We ran r2SCAN with semicore states on an O atom (bonded to 1 In, 2 Ga and 1 Zn at 1.86 to 2.31 Å) in amorphous In-Ga-Zn oxide (In:Ga:Zn = 1:4:1) (defect-free, quenched sample 4) (remark: such values missed their lab check; a learned potential made the glass) and found that its ¹⁷O quadrupolar coupling constant C_Q is -3.47 MHz.
When an O atom (bonded to 2 Ga and 1 Zn at 1.81 to 1.95 Å) in amorphous In-Ga-Zn oxide (In:Ga:Zn = 3:2:1) (defect-free, quenched sample 7) is calculated with LAK on r2SCAN geometries (remark: such values missed their lab check; a learned potential made the glass), the ¹⁷O quadrupolar coupling constant C_Q is 4.48 MHz.
We ran LAK on r2SCAN geometries on an O atom (bonded to 3 In and 1 Zn; 3.11 Å from the defect) at an O vacancy holding two H (charge +2; as one H on metal and a hydroxyl; the missing O was bonded to 3 In; nearest metals In at 1.9 Å, In at 2.2 Å, In at 2.7 Å, In at 3.1 Å and In at 3.3 Å) in amorphous ternary oxide containing indium and zinc in a mole ratio of 5 to 1 (remark: such values missed their lab check; a learned potential made the glass) and found that its ¹⁷O quadrupolar coupling constant C_Q is 2.07 MHz.
We ran r2SCAN meta-GGA on an O atom (bonded to 2 Ga and 1 Zn; to 1 Ga and 2 Zn without the defect; 3.90 Å from the defect) at an O vacancy (charge +2; the missing O was bonded to 1 Ga and 2 Zn; nearest metals Zn at 1.9 Å, Ga at 2.2 Å, Zn at 2.6 Å, Ga at 3.2 Å and Ga at 3.9 Å) in amorphous ternary oxide containing gallium and zinc in a mole ratio of 1 to 2 (remark: such values missed their lab check; a learned potential made the glass; includes a lasting rearrangement of the glass) and found that its ¹⁷O quadrupolar coupling constant C_Q is 2.67 MHz and its electric field gradient asymmetry parameter is 0.66.
When an O atom (bonded to 1 In and 2 Ga at 1.82 to 2.11 Å) in amorphous mixed oxide of indium, gallium and zinc in the atomic proportions 2:3:1 (defect-free, quenched sample 4) is calculated with r2SCAN with semicore states (remark: such values missed their lab check; a learned potential made the glass), the ¹⁷O quadrupolar coupling constant C_Q is 4.59 MHz.
We ran LAK on r2SCAN geometries on an O atom (of a hydroxyl; neighbours Ga at 1.93 Å (which has 5 O), In at 2.25 Å (6 O); H at 0.971 Å; 0.97 Å from the defect) at interstitial H (charge +1; as a hydroxyl; nearest metals Ga at 2.3 Å, Ga at 2.6 Å, In at 2.7 Å, Zn at 3.2 Å and In at 3.2 Å) in amorphous mixed oxide of indium, gallium and zinc in the atomic proportions 4:1:1 (remark: such values missed their lab check; a learned potential made the glass; the sign means little, as η is near 1) and found that its ¹⁷O quadrupolar coupling constant C_Q is -6.50 MHz and its electric field gradient asymmetry parameter is 0.89.
When an O atom (bonded to 3 Ga; 2.51 Å from the defect) at an O vacancy with one H 3.3 Å away (charge -1; as H on metal; the missing O was bonded to 2 Ga and 1 Zn; the metals nearest to the vacant site are In at 1.5 Å, Ga at 1.8 Å, Zn at 2.1 Å, In at 3.2 Å and Ga at 3.3 Å) in amorphous mixed oxide of indium, gallium and zinc in the atomic proportions 1:2:1 is calculated with LAK on r2SCAN geometries (remark: such values missed their lab check; a learned potential made the glass; metals trap two of the electrons, and in HSE06 such forms are almost never as stable as charge +1), the ¹⁷O quadrupolar coupling constant C_Q is 5.36 MHz.
When an O atom (bonded to 3 Zn at 1.90 to 1.93 Å) in amorphous Ga-Zn oxide (Ga:Zn = 1:1) (defect-free, quenched sample 6) is calculated with r2SCAN with semicore states (remark: such values missed their lab check; a learned potential made the glass), the ¹⁷O quadrupolar coupling constant C_Q is 3.34 MHz.